Computed values

Task: estimate the DFT (r2SCAN) result for the Nb3 Os1 Re1 (11-23) surface [R-3m].
Answer: specific surface energy 3.11 J m⁻²

Task: estimate the DFT (r2SCAN) result for GdSn2V8SbO28 [P-1].
Answer: shear modulus 26 GPa and modulus of elasticity 70 GPa

Task: estimate the DFT (r2SCAN) result for Hf3 N5 Sc2 [I4/mmm] (slab: large).
Answer: H adsorption energy (r2SCAN) -0.66 eV

Q: What does RPBE give for the Bi6 La2 Ni1 S2 Sr1 Y5 (0001) surface [P6_3mc]?
A: The RPBE adsorption energy of H is -0.95 eV.

Task: estimate the a hydrogen-like model (on r2SCAN's band mass) result for a Rb_{Sr} center in P2 Si1 Sr1 [I-42d] (remark: a hydrogen-like estimate).
Answer: acceptor charge transition level referenced to the VBM 0.03 eV and deepest defect transition level, from the nearer of the VBM and CBM 0.03 eV

Q: What does hybrid DFT (HSE06) give for Zr2GeSeS4 [P21/m]?
A: The atomic volume is 26.3 A^3/atom.

Q: What does G0W0 with spin-orbit coupling give for O32 Sb12 Ta3 V1 [P1]?
A: The calculated E_gap is 3.09 eV.

Q: What does hybrid DFT (HSE06) give for Cl36 Mn1 Na18 V5 [P2]?
A: The calculated E_gap is 1.88 eV.